First-principles data

[r2SCAN meta-GGA] Y5ZrAs6 in C2/m: permittivity at 633 nm (ε1) = 11, permittivity at 633 nm (ε2) = 11
[r2SCAN meta-GGA] La2Ir9Al16 in Immm: mean Bader basin volume (La) = 20.8 Å³, mean Bader basin volume (Ir) = 32.9 Å³, mean Bader basin volume (Al) = 6.3 Å³
[r2SCAN+rVV10] LiTlO in Pmmn: field gradient Vzz (O) = -1.85 ×10²¹ V/m², field gradient's asymmetry (O) = 0.44, quadrupole coupling size (O) = 1.15 MHz, highest NQR line (O) = 0.332 MHz
[r2SCAN meta-GGA] Sr4Hf3O10 in Cmce: hydrostatic bulk modulus = 146 GPa
[r2SCAN meta-GGA] CaAu4Ga2 in I4/mmm: resistivity times mean free path along worst axis = 17.9 ×10⁻¹⁶ Ω m²
[r2SCAN+U] Cu2MnO4 in I41/amd: electron effective mass = 1.50 electron masses
[r2SCAN+rVV10] K3ZrSe3 in C2/m: nearest neighbours (Zr–Se) = 2.55 Å, nearest neighbours (K–Se) = 3.08 Å
[r2SCAN meta-GGA] Sr4ScTi3O12 in Im-3m: formation energy = -3.35 eV per atom
[r2SCAN+rVV10] Na2CaPbCl6 in R3: electron effective mass = 1.50 electron masses
[r2SCAN meta-GGA] Ni5GeB2 in I4/mcm: resistivity times mean free path along worst axis = 17.7 ×10⁻¹⁶ Ω m²
[r2SCAN meta-GGA] CaRhGa3 in I4mm: bulk modulus = 79 GPa
[r2SCAN meta-GGA] Ca8Ir2Sn in C2: electrons per atom (filled shells, Ir 5d) = 8.9, band centre from the Fermi level (filled shells, Ir 5d) = -1.86 eV, electrons per atom (filled shells, Sn 5s) = 1.8, band centre from the Fermi level (filled shells, Sn 5s) = -7.15 eV, electrons per atom (filled shells, Sn 5p) = 4.2, band centre from the Fermi level (filled shells, Sn 5p) = -1.66 eV
[r2SCAN shifted to the HSE06 gap] PrCdAsO in P4/nmm: refractive index at 589 nm (across c) = 3.69, refractive index at 589 nm (along c) = 3.42
[r2SCAN meta-GGA] LiSbP4O12 in C2/c: mean Bader basin volume (Li) = 3.0 Å³, mean Bader basin volume (Sb) = 15.6 Å³, mean Bader basin volume (P) = 2.8 Å³, mean Bader basin volume (O) = 16.0 Å³
[r2SCAN+rVV10 shifted to the HSE06 gap] In5Cl4F3 in C2/m: calculated onset above band gap = 0.14 eV, onset of direct absorption at 10 per μm = 3.42 eV, direct absorption at 589 nm = 0.00 per μm, efficiency of an ideal solar cell 0.5 μm thick by direct absorption = 9.4 %
[r2SCAN meta-GGA] Ca3Si2As4 in P21/c: bulk over shear modulus = 1.38, longitudinal sound speed = 5.38 km/s, transverse sound speed = 3.27 km/s, mean sound speed = 3.61 km/s, Debye temperature = 374 K, minimum lattice thermal conductivity = 0.80 W/(m K)
[r2SCAN meta-GGA] Ag2Sc2NpS6 in C2/m, 237Np Mössbauer spectroscopy: isomer shift against NpAl2 (Np) = -2 mm/s
[r2SCAN+rVV10] La6Co2Rh in P-31m: mean interband ε2 from 800 to 2500 nm = 34
[r2SCAN+SOC] Li2ZnSiO4 in Pmn21: valence spin splitting = 0.00 meV, conduction spin splitting = 0.00 meV
[r2SCAN+rVV10] Au4InBi2Sb in I4/mmm: interband ε2 (3 eV) = 6.1, interband ε2 (5 eV) = 3.2
[r2SCAN meta-GGA] MnFeSb in F-43m: states at Fermi level with spin-orbit coupling = 0.42 per eV per atom
[r2SCAN+rVV10] ScH2I3 in P63/mmc: nearest neighbours (H–H) = 0.75 Å, nearest neighbours (Sc–I) = 2.88 Å
[r2SCAN meta-GGA] HfZrRhZn in P4mm: absorption of a small sphere in water (400 to 700 nm) = 17 μm²/μm³, absorption of a small sphere in water (700 to 1350 nm) = 5.4 μm²/μm³
[r2SCAN+rVV10] CrSBr in Pmmn: electron mass within layers = 0.45 m_e, electron density of states mass = 3.5 m_e, effective density of conduction states at 300 K = 1.6e+20 per cm³, distance to the next conduction band of its spin = 0.00 eV, distance to the conduction bottom of the other spin = 1.02 eV, hole mass = 1.1 m_e